DFT results

crystal & symmetry & case & theory & remark & result \\
\hline
ZnBeSe2 & I-42d & holes & r2SCAN+SOC & - & S (600 K, doping 1e+18 cm⁻³) 605 μV/K; S (600 K, doping 1e+19 cm⁻³) 408 μV/K; S (600 K, doping 1e+20 cm⁻³) 221 μV/K; S (600 K, doping 1e+21 cm⁻³) 90 μV/K \\
ZrAgKSeS2 & P21/m, No. 11 & at 300 K & r2SCAN & - & κ-weighted median phonon group velocity for transport along the most conductive direction 1.7 km s⁻¹; κ-weighted median phonon lifetime for transport along the most conductive direction 6.3 ps \\
6H-TcBaO3 & - & - & r2SCAN & - & vibrational free energy at 50 K 58 meV atom⁻¹; vibrational free energy at 100 K 56 meV atom⁻¹; vibrational free energy at 200 K 45 meV atom⁻¹; vibrational free energy at 298 K 25 meV atom⁻¹; vibrational free energy at 600 K -72 meV atom⁻¹; vibrational free energy at 1000 K -257 meV atom⁻¹ \\
Au3VSe4 & P-43m & - & r2SCAN+rVV10 & without LO-TO splitting & highest-frequency Γ mode without LO–TO splitting 282 cm^-1 \\
Ba3BiPd2O9 & C2/c & - & r2SCAN & has imaginary modes; without LO-TO splitting & highest-frequency Γ mode without LO–TO splitting 606 cm^-1 \\
HgCdS2 & R3m & electrons & r2SCAN+SOC & The undoped crystal's own electrons and holes change the coefficient by 10 μV/K or more up to 10¹⁸ per cm³ at 900 K, and the second set's often at heavier doping and lower temperature too. Those values hang on the gap, and on giving electrons and holes the same relaxation time. r2SCAN usually makes a gap too narrow. HSE06 gives these bands a gap of 1.11 eV & S (300 K, doping 1e+18 cm⁻³) -174 μV/K; S (300 K, doping 1e+19 cm⁻³) -58 μV/K \\
β-yttrium pyrosilicate & C2/m, No. 12 & - & r2SCAN & - & per cent change in a-axis length for a unit-cell volume change of 1 per cent 0.20; axial strain ε_b (%) at a volume strain of 1% 0.47; percentage lattice strain Δc/c at 1% volume dilatation 0.38 \\
chalcopyrite SnMgAs2 & - & - & r2SCAN and r2SCAN+rVV10 & - & optical dielectric constant 9.65; ε_ion 2.35; RI 3.11; birefringence δ 0.122; R (below E_g) 0.263; electronic polarizability 19.4 Å³ per formula unit \\
TiMgAg2S4 & I-4, No. 82 & - & r2SCAN & - & wavenumber ν̃ of the most intense IR line 407 cm^-1; intensity of the strongest IR band 1597 km/mol; total intensity of the IR-active modes 3294 km/mol; maximum polar-mode LO frequency ω_LO 450 cm^-1 \\
Pt2La2O5 & P42/m, No. 84 & at 300 K & r2SCAN & - & a-axis lattice thermal conductivity of a single 100 nm grain 4.0 W/mK; κ_L along b in a single 100 nm grain 4.0 W/mK; lattice thermal conductivity along the c axis within a single 100 nm grain 7.5 W/mK \\
cubic sodium tetraselenophosphate & I-43m, No. 217 & - & r2SCAN & signs depend on the cell's orientation & ionic contribution to the clamped EO tensor element r41 0.06 pm/V \\
BiB2O5H & P31, No. 144 & - & r2SCAN & - & optical dielectric constant 3.92; ε_ion 15.9; RI 1.98; birefringence δ 0.002; R (below E_g) 0.108; electronic polarizability 10.2 Å³ per formula unit \\
Ba3Zr2S7 & I4/mmm & holes & r2SCAN+SOC & The undoped crystal's own electrons and holes change the coefficient by 10 μV/K or more up to 10¹⁸ per cm³ at 600 K and up to 10¹⁹ at 900 K, and the second set's often at heavier doping and lower temperature too. Those values, of which some even have their sign reversed, hang on the gap, and on giving electrons and holes the same relaxation time. r2SCAN usually makes a gap too narrow. HSE06 gives these bands a gap of 1.24 eV & highest power factor normalised by the relaxation time at 300 K with a Seebeck coefficient of magnitude no less than 100 microvolts per K 9.1 ×10¹⁰ W/(m K² s) \\
Pt2CuS4 & P2/m, No. 10 & - & r2SCAN & - & average frequency weighted by the Cu partial VDOS 119 cm^-1; average frequency weighted by the Pt partial VDOS 145 cm^-1; average frequency weighted by the S partial VDOS 305 cm^-1 \\
IrAsS4 & C2/m & at 300 K & r2SCAN+rVV10 & - & κ-weighted median phonon group velocity for transport along the most conductive direction 2.8 km s⁻¹; κ-weighted median phonon lifetime for transport along the most conductive direction 17 ps \\
NaNdS2 & R-3m & electrons & HSE06 & - & S (900 K, doping 1e+18 cm⁻³) -672 μV/K; S (900 K, doping 1e+19 cm⁻³) -474 μV/K; S (900 K, doping 1e+20 cm⁻³) -279 μV/K; S (900 K, doping 1e+21 cm⁻³) -113 μV/K \\
potassium cuprate(III) (KCuO2) & Cmcm, No. 63 & at 300 K & r2SCAN & - & phonon frequency at which cumulative κ_lat reaches 50% of the total 118 cm^-1; phonon frequency at which cumulative κ_lat reaches 90% of the total 340 cm^-1 \\
PrBa2SbO6 & R-3, No. 148 & mobile electrons & HSE06 & - & S (300 K, doping 1e+18 cm⁻³) -404 μV/K; S (300 K, doping 1e+19 cm⁻³) -225 μV/K; S (300 K, doping 1e+20 cm⁻³) -120 μV/K; S (300 K, doping 1e+21 cm⁻³) -36 μV/K \\
beta-strontium orthosilicate & - & - & r2SCAN & - & vibrational free energy at 50 K 69 meV atom⁻¹; vibrational free energy at 100 K 67 meV atom⁻¹; vibrational free energy at 200 K 56 meV atom⁻¹; vibrational free energy at 298 K 37 meV atom⁻¹; vibrational free energy at 600 K -56 meV atom⁻¹; vibrational free energy at 1000 K -234 meV atom⁻¹ \\
Mg2BaS3 & Immm, No. 71 & at 300 K & r2SCAN & - & phonon frequency at 50% of cumulative κ_lat (grain size 100 nm) 131 cm^-1; phonon frequency at 90% of cumulative κ_lat (grain size 100 nm) 272 cm^-1 \\
rhombohedral Al4C3 & R-3m & - & r2SCAN & - & vibrational free energy at 50 K 89 meV atom⁻¹; vibrational free energy at 100 K 88 meV atom⁻¹; vibrational free energy at 200 K 84 meV atom⁻¹; vibrational free energy at 298 K 74 meV atom⁻¹; vibrational free energy at 600 K 13 meV atom⁻¹; vibrational free energy at 1000 K -121 meV atom⁻¹ \\
Be2Er2GeO7 & P-421m, No. 113 & - & r2SCAN & - & Er RMS displacement per axis at 0 K 0.030 Å; Be RMS displacement per axis at 0 K 0.056 Å; Ge RMS displacement per axis at 0 K 0.033 Å; O RMS displacement per axis at 0 K 0.053 Å \\
PdMnO4 & C2/m, No. 12 & - & r2SCAN+U+rVV10 & - & vibrational free energy at 50 K 80 meV atom⁻¹; vibrational free energy at 100 K 79 meV atom⁻¹; vibrational free energy at 200 K 73 meV atom⁻¹; vibrational free energy at 298 K 62 meV atom⁻¹; vibrational free energy at 600 K -7 meV atom⁻¹; vibrational free energy at 1000 K -151 meV atom⁻¹ \\
Na2TeBr6 & R-3 & - & r2SCAN+rVV10 & - & maximum phonon frequency 232 cm^-1; highest zone-center longitudinal optical phonon frequency 232 cm^-1; mean phonon frequency 111 cm^-1; Debye temperature from the first moment of the phonon density of states 212 K; maximum phonon gap width Δω_max 20 cm^-1; zero-point energy (ZPE) 20.6 meV atom⁻¹ \\